Calculated properties

Ge on the Si site (Ge_Si) (site 3 of 5) in monoclinic PbSi5C6 in Cm, monoclinic (substitution level 1/10) was studied in RPBE (remark: doubtful: it includes the strain energy of another functional's geometry), where its ΔE_sub equals 1.15 eV.
Within PET-OMat-S (machine-learned potential), As on the Se site (As_Se) in monoclinic ZrSnS2Se2 in P2/m, monoclinic (substitution level 1/8) (remark: doubtful: it includes the strain energy of another functional's geometry) is found to have a ΔE_sub of 1.64 eV.
Au on the Pd site (Au_Pd) in monoclinic PtPdSi2 in P21/m, monoclinic (1 in every 8, with -3% equibiaxial strain parallel to (010) in the ordered crystal's frame) was studied in SevenNet-0 (machine-learned potential), where its ΔE_sub equals 1.33 eV.
Zn substituting for Mg (next to 1 Se and 3 Te) in Mg3SeTe2 in Imm2 (1 in 15) was studied in r2SCAN meta-GGA (remark: doubtful: it includes the strain energy of another functional's geometry), where its ΔE_sub equals 1.12 eV.
Within PET-OMat-S (machine-learned potential), Ge on the Si site (Ge_Si) in alpha-quartz SiO2 (substitution level 1/9) is found to have a ΔE_sub of 3.68 eV.
Si on the N site (Si_N) in tetragonal Li3BN2 in I41/amd, tetragonal (substitution level 1/8) was studied in MACE-MPA-0 (machine-learned potential), where its ΔE_sub equals 3.96 eV.
Ti on the Hf site (Ti_Hf) in tetragonal HfSiS in P4/nmm, tetragonal (-1% (001) epitaxial strain, dopant fraction 1/8) was studied in DFT (PBEsol), where its ΔE_sub equals 0.53 eV.
Within MACE-MPA-0 (machine-learned potential), N substituting for B in MoAlB MAB phase in Cmcm (1 in 10) is found to have a ΔE_sub of 2.57 eV.
C on the P site (C_P) in trigonal Ga3PAs2 in P3m1, trigonal (substitution level 1/4) was studied in PBE+D3(BJ) (remark: doubtful: it includes the strain energy of another functional's geometry), where its ΔE_sub equals 2.73 eV.
Within r2SCAN+rVV10, Sn on the Sb site (Sn_Sb) in rhombohedral ScGeSbTe4 in R3m, rhombohedral (substitution level 1/4) is found to have a ΔE_sub of -0.72 eV.
Within PBEsol+D3(BJ), Zn on the Ga site (Zn_Ga) in trigonal GaBP2 in P3m1, trigonal (substitution level 1/9) (remark: doubtful: it includes the strain energy of another functional's geometry) is found to have a ΔE_sub of 0.01 eV.
Within PET-OMat-S (machine-learned potential), Ga on the Sn site (Ga_Sn) in tetragonal Mg2SnSiN4 in I-4, tetragonal (substitution level 1/4) is found to have a ΔE_sub of 0.10 eV.